First-principles data

monoclinic AlNbO$_4$ [C2/m], interstitial H atom (H$_{i}$); r²SCAN with HSE06 band edges; zero phonon line (hole capture at charge 0) 3.68 eV; relaxation energy (hole capture at charge 0) 0.91 eV; mean phonon energy (hole capture at charge 0) 90 meV; lower bound on the Huang Rhys factor (hole capture at charge 0) 10.1; classical barrier to nonradiative capture (hole capture at charge 0) 2.11 eV; emission peak if radiative (hole capture at charge 0) 2.77 eV
Ba$_2$CePtO$_6$ [Fm$\bar{3}$m], (110) surface plane, outermost layer 2 O, subsurface Ba$_2$CePtO$_2$; DFT-r2SCAN; outer atoms move out from slab middle (O) -0.24 Å
Pr4Ga2O9 [P21/c], Zr on Pr's site, site 4e at 0.47 0.59 0.19, in the growth that favours it most; r²SCAN with HSE06 band edges; formation energy with Fermi level in mid gap 0.02 eV
GaCrSnO$_6$ [P4$_2$nm]; DFT-r2SCAN; magnetic moment 0.00 μB/atom
monoclinic HfO$_2$, complex of Al replacing Hf and Mg replacing Hf (Al$_{Hf}$–Mg$_{Hf}$); DFT-HSE06 (remark: the host may rearrange around Al_Hf–Mg_Hf(-1)); metastable transition level above valence band (-1/-2) 2.21 eV; metastable transition level below conduction band (-1/-2) 3.48 eV
Bi$_3$As [R3m]; r²SCAN+rVV10; calculated band gap with spin-orbit coupling 0.00 eV
RhVO4 [Cmcm], (001) surface, ending in half a plane of Rh over O; DFT-r2SCAN; calculated gap at face 0.45 eV
CuMn3(PO4)4 [Pm], (001) surface, ending in O over P and O; DFT-r2SCAN (remark: The work function lies outside the usual range, so it may be wrong); mean surface energy 1.22 J/m²; mean tensile surface stress averaged over directions 1.2 N/m
ScB2C2 [Pbam], (001) surface, ending in half a plane of Sc over B2C2; DFT-r2SCAN; surface energy 2.04 J/m2
Ti$_2$Ni$_2$GaSb [I$\bar{4}$2d], (101) surface plane, outermost layer half a layer of Ni, subsurface TiSb, Ni and TiGa; DFT-r2SCAN; outer atoms move out from slab middle (Ni) -0.22 Å
Mg3ZnTe4 [P-43m], (210) surface, ending in half a plane of MgZn over Te; r²SCAN+rVV10; outer atoms move out from slab middle (Zn) -1.28 Å; outer atoms move out from slab middle (Mg) -1.22 Å
InGaZnO$_4$ [P2/m], complex of N replacing O and an interstitial F atom (N$_{O}$–F$_{i}$), atomically ordered alloy; DFT-HSE06 (remark: N_O–F_i(+1) can rearrange into a lower defect; the host may rearrange around N_O–F_i(+1); N_O–F_i can rearrange into a lower defect; the host may rearrange around N_O(+2); F_i can rearrange into a lower defect); binding energy (positive if they attract) (N_O(+2) + F_i(-1) → N_O–F_i(+1)) 2.36 eV
ThCl$_4$ [I4$_1$/amd], La replacing Th (La$_{Th}$); r²SCAN+rVV10 with HSE06 band edges (remark: further charges may be stable); transition level above valence band (0/-1) 1.22 eV; transition level below conduction band (0/-1) 4.10 eV
C$_{14}$H$_{10}$Br$_2$Cu$_2$N$_4$ [C2/c], S replacing N (S$_{N}$), at (0.07, 0.27, 0.09), Wyckoff 8f; DFT-HSE06; transition level above valence band (+1/0) 0.17 eV; transition level below conduction band (+1/0) 1.54 eV; transition level above valence band (0/-1) 1.65 eV; transition level below conduction band (0/-1) 0.06 eV
hexagonal GaS, Br replacing S (Br$_{S}$); DFT-HSE06; transition level above valence band (+1/0) 1.72 eV; transition level below conduction band (+1/0) 0.68 eV; transition level above valence band (0/-1) 1.98 eV; transition level below conduction band (0/-1) 0.42 eV
orthorhombic TiNiSi [Pnma], dilute Sn solute; DFT-r2SCAN (remark: it replaces Si; with a chemical potential of -1.8 eV for the replaced atom); heat of solution from its element 0.33 eV
Ba2AlSbO6 [Fm-3m], (111) surface, ending in half a plane of Al over BaO3, from the bulk band edges; DFT-r2SCAN; ionization potential 4.49 eV
Sr$_2$InTaO$_6$ [C2/m], Ta-on-In antisite defect (Ta$_{In}$); r²SCAN with HSE06 band edges; emission width at 300 K (hole capture at charge +1) 0.67 eV
NaTl2TaS4 [Pmn21]; r²SCAN+rVV10; calculated layer band gap 2.91 eV; calculated layer least direct gap 2.92 eV; calculated layer band gap with spin-orbit coupling 2.78 eV
Mg$_2$B$_{24}$C [P$\bar{4}$n2], vacant B site (Va$_{B}$), Wyck. 8i, x/a = 0.08, y/b = 0.33, z/c = 0.6; DFT-HSE06; transition level above valence band (+1/0) 0.35 eV; transition level below conduction band (+1/0) 3.04 eV; transition level above valence band (0/-1) 0.91 eV; transition level below conduction band (0/-1) 2.48 eV; transition level above valence band (-1/-2) 1.78 eV; transition level below conduction band (-1/-2) 1.61 eV
perovskite CaFeO$_3$ [Pnma], neutral vacant Ca site (Va$_{Ca}$), Ca-rich growth conditions; r²SCAN+U; formation energy 9.30 eV
bulk 2H-MoS$_2$, Ag$_{i}$ migration, q=+1; DFT-HSE06; migration barrier (within the (0 0 1) plane) 0.41 eV
Ba$_6$TeSe$_2$S$_3$ [C2/m], (100) surface plane, outermost layer Ba, subsurface BaSeS; r²SCAN+rVV10; calculated gap at face 2.04 eV
ordered Ba$_{0.5}$Sr$_{0.5}$O [R$\bar{3}$m], Ba-on-Sr antisite defect (Ba$_{Sr}$), at the chemical potential limit most favorable to the defect; r²SCAN with HSE06 band edges; formation energy with Fermi level at valence band top (charge +1) -0.43 eV; formation energy with Fermi level at valence band top (charge 0) 0.25 eV